Computed values

InGaZnO4 (P2/m), Sn on Ga's site next to a vacancy of Ga, Ga and Zn ordered in rows, charge -1, spin 1/2, about C1 symmetry, nucleus: Ga with 5 O at 1.85 to 2.21 Å, 1.88 Å from the atom with the most spin by DD-PBE0 on HSE06 geometries (remark: this charge is never the stable one) -> quadrupole coupling eQVzz/h of ⁶⁹Ga -13.6 MHz, net spin on the atom (in its Voronoi cell) -0.009 electrons
β-Ga2O3 (C2/m), Cr on Ga's site, charge +2, spin 1/2, on the Ga site with 4 O at a mean 1.84 Å, about Cs symmetry, nucleus: Ga with 6 O at 1.91 to 2.14 Å, 3.4 Å from the atom with the most spin, mean of 2 alike by PBEsol on HSE06 geometries -> quadrupole coupling eQVzz/h of ⁶⁹Ga 23.0 MHz, net spin on the atom (in its Voronoi cell) 0.001 electrons
wurtzite GaN (P63mc), P on N's site next to interstitial F, charge 0, spin 1/2, about Cs symmetry, nucleus: Ga with 3 N at 1.94 Å and 1 P at 2.25 Å, 2.25 Å from the atom with the most spin, mean of 2 alike by PBEsol on HSE06 geometries (remark: this charge is never the stable one) -> quadrupole coupling eQVzz/h of ⁶⁹Ga 8.20 MHz, net spin on the atom (in its Voronoi cell) 0.007 electrons